Simulation summary

MS-PBEl gives CdP2Pb (I-42d) a calculated VBM–CBM gap of 0.00 eV.
HSEsol predicts that a (11-20) film of CF2Y2 (thickness ≈ 7 Å, indices referred to the ordered cell, Sc substituted for the outermost Y) has a calculated VBM–CBM gap of 2.49 eV.
PBEsol predicts that a (110) film of Sc2PtPd (about 9 Å thick) has a calculated VBM–CBM gap of 0.00 eV.
optB86b-vdW predicts that OsRu3Si2Ti2 (Pn-3m) has a calculated VBM–CBM gap of 0.00 eV.
r²SCAN+D3(BJ)-ATM predicts that the (11-20) surface of Cu6Al (R-3m) (5.2 Å film) has a calculated VBM–CBM gap of 0.00 eV.
v2-sregTM gives the (100) surface of Sr2PbGe2 (Cmmm) (6.0 Å film) a calculated VBM–CBM gap of 0.00 eV.
rMS-RPBEl predicts that the (110) surface of CsCl-type LuCd (Pm-3m) (15.3 Å film) has a calculated VBM–CBM gap of 0.00 eV.
HSE06 predicts that a (001)-oriented surface of SSn (P4/nmm) (thickness t = 23.0 Å) has a calculated VBM–CBM gap of 1.03 eV. Measurements on bulk SSn (Pnma) find a band gap of 1.09 eV.
HSE06 gives a (001)-oriented surface of ordered Mg0.8Zn0.2In (P-1) (thickness t = 13.5 Å) a calculated VBM–CBM gap of 0.00 eV.
HISS gives a (100)-oriented surface of MgN4WZn2 (I-42m) (thickness t = 7.0 Å) a calculated VBM–CBM gap of 1.48 eV.
HSE06 predicts that a (11-20) film of Fe2LaSi (thickness ≈ 8 Å, indices referred to the ordered cell, Mn substituted for the outermost Fe) has a calculated VBM–CBM gap of 0.00 eV.
HSEsol gives AlN4ScY2 (C2/m) a calculated VBM–CBM gap of 1.21 eV.
HSEsol+SOC gives BiPSc2 (P63/mmc) a calculated VBM–CBM gap of 0.00 eV.
PBEsol gives the (100) surface of La2RuZn4 (P4/nmm) (10.6 Å film) a calculated VBM–CBM gap of 0.00 eV.
HSE06 predicts that a (001)-oriented surface of Li2O (P42/mnm) (thickness t = 18.4 Å) has a calculated VBM–CBM gap of 4.49 eV. In experiments on bulk Li2O (Fm-3m), the band gap is 8.0 eV (single crystal).
r²SCAN+rVV10 gives a (11-20)-oriented surface of GePdTi (P-6m2) (thickness t = 6.4 Å) a calculated VBM–CBM gap of 0.00 eV.